First-principles data

gas-phase process YCl3·py + e⁻ → YCl3⁻ + py⁺ + e⁻, py: pyridine / r2SCAN-D4//ωB97X-D3(BJ) (remark: not checked against measurements) / thermochemical threshold energy at 0 K: 8.85 eV
gas-phase dissociative ionization e⁻ + Co(CO)2(NO)(py) → Co(CO)2(py) + NO⁺ + 2 e⁻, py: pyridine / ωB97M-V//ωB97X-D3(BJ) (remark: not checked against measurements; far from the other functionals; spin-contaminated) / thermochemical threshold energy at 0 K: 11.12 eV
electron ionization of gaseous Cr(CO)4(PF3) with neutral loss of Cr(CO)4 to leave PF3⁺ and 2 free electrons / B2GP-PLYP-D3(BJ)//ωB97X-D3(BJ) (remark: not checked against measurements) / thermochemical threshold energy at 0 K: 13.02 eV
gas-phase dissociative ionization e⁻ + Zr(OMe)4(NHMe2) → Zr(OMe)4 + HNMe2⁺ + 2 e⁻ / r2SCAN-D4//ωB97X-D3(BJ) (remark: not checked against measurements) / thermochemical threshold energy at 0 K: 8.64 eV
gas-phase dissociative ionization e⁻ + MnCp(CO)2(N2) → MnCp(CO)2⁺ + N2 + 2 e⁻ / PBE0-D3(BJ)//ωB97X-D3(BJ) (remark: a ground state's spin is unsure) / thermochemical threshold energy at 0 K: 7.61 eV
the gas-phase ion-pair formation e⁻ + CrCp(CO)(NO) → CrCp(NO)⁻ + CO⁺ + e⁻ / B2GP-PLYP-D3(BJ)//ωB97X-D3(BJ) (remark: not checked against measurements) / thermochemical threshold energy at 0 K: 13.75 eV
the gas-phase ion-pair formation e⁻ + TaCl4(NMe2) → TaCl4⁻ + NMe2⁺ (rearranged) + e⁻ / B2GP-PLYP-D3(BJ)//ωB97X-D3(BJ) (remark: not checked against measurements; a ground state's spin is unsure) / thermochemical threshold energy at 0 K: 7.45 eV
gas-phase dissociative electron attachment e⁻ + GaMe3(thf) → GaMe3⁻ + THF, thf: tetrahydrofuran / ωB97M-V//ωB97X-D3(BJ) (remark: not checked against measurements) / thermochemical threshold energy at 0 K: 0.83 eV
gas-phase dissociative ionization e⁻ + SbH(iPr)2 → Sb(iPr)2 + H⁺ + 2 e⁻ / CCSD(T)//ωB97X-D3(BJ) (remark: not checked against measurements) / thermochemical threshold energy at 0 K: 16.42 eV
the gas-phase dissociative electron attachment e⁻ + Mn(iPr-amd)2 → Mn(iPr-amd)⁻ + iPr-amd, iPr-amd: N,N'-diisopropylacetamidinato / PBE0-D3(BJ)//ωB97X-D3(BJ) (remark: not checked against measurements) / thermochemical threshold energy at 0 K: 3.77 eV
gas-phase dissociative electron attachment e⁻ + Pt(MeCp) → Pt + MeCp⁻ / CCSD(T)//ωB97X-D3(BJ) (remark: not checked against measurements; a ground state's spin is unsure) / thermochemical threshold energy at 0 K: 1.05 eV
gas-phase dissociative ionization e⁻ + SbCl3(SMe2) → SbCl2(SMe2)⁺ + Cl + 2 e⁻ / ωB97M-V//ωB97X-D3(BJ) (remark: not checked against measurements) / thermochemical threshold energy at 0 K: 9.75 eV
the gas-phase dissociative electron attachment e⁻ + InMe(NEt2) → InMe⁻ + NEt2 / CCSD(T)//ωB97X-D3(BJ) (remark: not checked against measurements) / thermochemical threshold energy at 0 K: 0.94 eV
gas-phase dissociative ionization e⁻ + Si(NMe2)3(OH) → Si(NMe2)2(OH) + NMe2⁺ (rearranged) + 2 e⁻ / PBE0-D3(BJ)//ωB97X-D3(BJ) (remark: not checked against measurements) / thermochemical threshold energy at 0 K: 9.92 eV
gas-phase dissociative electron attachment e⁻ + Hf(CF3)(NMe2)3 → Hf(NMe2)3 + CF3⁻ / B2GP-PLYP-D3(BJ)//ωB97X-D3(BJ) (remark: not checked against measurements) / thermochemical threshold energy at 0 K: 2.12 eV
the gas-phase dissociative electron attachment e⁻ + BCl2(hmds) → BCl(hmds) + Cl⁻, hmds: bis(trimethylsilyl)amido / r2SCAN-D4//ωB97X-D3(BJ) (remark: not checked against measurements) / thermochemical threshold energy at 0 K: 1.22 eV
gas-phase dissociative electron attachment e⁻ + YCl3(NMe3) → YCl2(NMe3)⁻ + Cl / PBE0-D3(BJ)//ωB97X-D3(BJ) (remark: not checked against measurements) / thermochemical threshold energy at 0 K: 5.24 eV
gas-phase dissociative ionization e⁻ + Te(NH2)(NEt2) → Te(NH2) + NEt2⁺ (rearranged) + 2 e⁻ / B2GP-PLYP-D3(BJ)//ωB97X-D3(BJ) (remark: not checked against measurements) / thermochemical threshold energy at 0 K: 6.91 eV
gas-phase dissociative ionization e⁻ + AsMe2(NHtBu) → AsMe(NHtBu) + CH3⁺ + 2 e⁻ / r2SCAN-D4//ωB97X-D3(BJ) (remark: not checked against measurements) / thermochemical threshold energy at 0 K: 12.50 eV
gas-phase dissociative ionization e⁻ + Sb(OH)(OiPr)2 → Sb(OH)(OiPr) + OiPr⁺ (rearranged) + 2 e⁻ / B2GP-PLYP-D3(BJ)//ωB97X-D3(BJ) (remark: not checked against measurements) / thermochemical threshold energy at 0 K: 9.03 eV
gas-phase ion-pair formation e⁻ + ScCl2(NHtBu) → ScCl2⁻ + NHtBu⁺ (rearranged) + e⁻ / ωB97M-V//ωB97X-D3(BJ) (remark: not checked against measurements; unsure, as CCSD(T) disagrees) / thermochemical threshold energy at 0 K: 7.47 eV
the gas-phase dissociative electron attachment e⁻ + RhCp(vtms)(CO) → RhCp(vtms)⁻ (rearranged) + CO, vtms: vinyltrimethylsilane / ωB97M-V//ωB97X-D3(BJ) (remark: not checked against measurements; far from the other functionals) / thermochemical threshold energy at 0 K: 0.50 eV
gas-phase dissociative electron attachment e⁻ + Si(OMe)3(Me-amd) → Si(OMe)3⁻ + Me-amd, Me-amd: N,N'-dimethylacetamidinato / r2SCAN-D4//ωB97X-D3(BJ) (remark: not checked against measurements) / thermochemical threshold energy at 0 K: 2.81 eV
the gas-phase dissociative ionization e⁻ + Cr(CO)4(NMe3) → Cr(CO)3(NMe3)⁺ + CO + 2 e⁻ / B2GP-PLYP-D3(BJ)//ωB97X-D3(BJ) (remark: not checked against measurements; a ground state's spin is unsure) / thermochemical threshold energy at 0 K: 8.90 eV
the gas-phase dissociative electron attachment e⁻ + MnCp(CO)2(PH3) → MnCp(CO)2⁻ + PH3 / PBE0-D3(BJ)//ωB97X-D3(BJ) (remark: not checked against measurements; the double hybrid and the other functionals disagree) / thermochemical threshold energy at 0 K: 0.14 eV
gas-phase dissociative ionization e⁻ + NbCl4(SMe) → NbCl4 + SMe⁺ (rearranged) + 2 e⁻ / B2GP-PLYP-D3(BJ)//ωB97X-D3(BJ) (remark: not checked against measurements) / thermochemical threshold energy at 0 K: 10.20 eV
gas-phase dissociative ionization e⁻ + V(NtBu)H3 → V(NtBu)H2 + H⁺ + 2 e⁻ / B2GP-PLYP-D3(BJ)//ωB97X-D3(BJ) (remark: not checked against measurements; spin-contaminated) / thermochemical threshold energy at 0 K: 16.57 eV
the gas-phase dissociative ionization e⁻ + SbCl3(NMe3) → SbCl2(NMe3)⁺ + Cl + 2 e⁻ / ωB97M-V//ωB97X-D3(BJ) (remark: not checked against measurements) / thermochemical threshold energy at 0 K: 9.49 eV
gas-phase ion-pair formation e⁻ + Sn(NMe2)4 → Sn(NMe2)3⁻ + NMe2⁺ (rearranged) + e⁻ / PBE0-D3(BJ)//ωB97X-D3(BJ) (remark: not checked against measurements) / thermochemical threshold energy at 0 K: 5.94 eV
gas-phase dissociative ionization e⁻ + Sb(NEtMe)2(OH) → Sb(NEtMe)(OH) + NEtMe⁺ (rearranged) + 2 e⁻ / PBE0-D3(BJ)//ωB97X-D3(BJ) (remark: not checked against measurements) / thermochemical threshold energy at 0 K: 7.57 eV
gas-phase dissociative ionization e⁻ + Sc(allyl)3 → Sc(allyl)2 + allyl⁺ + 2 e⁻ / r2SCAN-D4//ωB97X-D3(BJ) (remark: not checked against measurements) / thermochemical threshold energy at 0 K: 11.10 eV
the gas-phase dissociative electron attachment e⁻ + BMe2(acac) → BMe(acac)⁻ + CH3, acac: acetylacetonato / CCSD(T)//ωB97X-D3(BJ) (remark: not checked against measurements) / thermochemical threshold energy at 0 K: 2.22 eV